Simulation summary

AlEt3 adsorbed on Si(100)-(2×1), with one Cl on each dimer atom, coverage 0.85 per nm², reacted: split into AlC4H10Cl (with Cl from the surface, unbound) and C2H5 (on Si), 1 Al-C bond opened by HSE06-D3//r2SCAN+rVV10 (remark: not checked against measurements; counts from the monomer, though the vapour can be largely dimers; other products may be lower) → reactive adsorption energy from the gas (negative if exothermic) -1.74 eV
an isolated pair of neutral Cl and Sr atoms, lowest electronic state found, relative to the separate atoms by scalar-relativistic LDA (remark: not checked against measurements) → interaction energy (0.2 Å apart) 11729.0 eV, interaction energy (0.25 Å apart) 7174.3 eV, interaction energy (0.3 Å apart) 4680.8 eV, interaction energy (0.35 Å apart) 3236.9 eV, interaction energy (0.4 Å apart) 2336.9 eV, interaction energy (0.45 Å apart) 1692.3 eV
w-ZnO with 4.17% Ti and 4.17% compensating vacancies on the cation sublattice, 0 GPa, Zn44Ti2O48 quasirandom supercell, single configuration, one polar domain by r2SCAN+rVV10 (remark: not checked against measurements) → piezoelectric constant e33 1.41 C/m², piezoelectric constant e31 -0.64 C/m², piezoelectric constant e15 -0.47 C/m², piezoelectric constant e31,f of a clamped film -1.40 C/m²
CH3C(N)NCH2O adsorbed on the Cu (111) facet by rev-vdW-DF2 → shortest bond from adsorbate N to surface Cu 1.93 Å, shortest bond from adsorbate O to surface Cu 2.02 Å, C-C bond length within the adsorbate 1.51 Å, longest C-N bond length within the adsorbate 1.46 Å, C-O bond length within the adsorbate 1.42 Å
two-atom system of uncharged Y and Bi in free space, for the lowest state found, signed by the polarity of the bismuth end by scalar-relativistic r2SCAN → dipole moment (0.8 Å apart) -4.14 D, dipole moment (0.9 Å apart) -4.13 D, dipole moment (1 Å apart) -4.44 D, dipole moment (1.1 Å apart) -4.79 D, dipole moment (1.2 Å apart) -4.96 D, dipole moment (1.3 Å apart) -4.86 D
gas-phase reaction SiI3OCH(CH2N(CH3)2)(CH3) → CH3N(CH3)CH2CHCH2 + SiI3OH by PBE0-D3(BJ) (remark: not checked against measurements) → reaction enthalpy at 298 K 86.8 kJ/mol, reaction entropy at 298 K and 1 bar 212 J/(mol K)
TaN (P-62m), interstitial H, under 1 bar of H2, if no compound forms by r2SCAN (remark: not checked against measurements) → log10 of the solubility in H atoms per host atom (100 °C) -16.5, log10 of the solubility in H atoms per host atom (400 °C) -10.9, log10 of the solubility in H atoms per host atom (800 °C) -8.3
Rh(111) / Ir(111) heterojunction, both fcc, bottom-up, ≤ 0.6% lattice strain, aligned close-packed directions by RPBE (remark: the same calculation in r2SCAN missed its lab check; an idealized interface) → work of adhesion (between the lower Rh and the upper Ir) 3.96 J/m²